First-principles data

## ordered Ta₀.₅Nb₀.₅Al₃ [C2/m]
DFT-r2SCAN results
remark: doubtful: it includes the strain energy of another functional's geometry
enthalpy of formation: -0.43 eV atom⁻¹

## AlGa₃P₃Sb [Pmm2]
PET-OMat-S (machine-learned potential) results
enthalpy of formation: -0.36 eV atom⁻¹

## MoSeTe [P3̄m1], 2D sheet, 1 layer
MACE-MPA-0+D3(BJ) (machine-learned potential) results
enthalpy of formation: -0.35 eV atom⁻¹

## AlGa₂NAs₂ [I4̄m2]
DFT-PBE results
enthalpy of formation: -0.18 eV atom⁻¹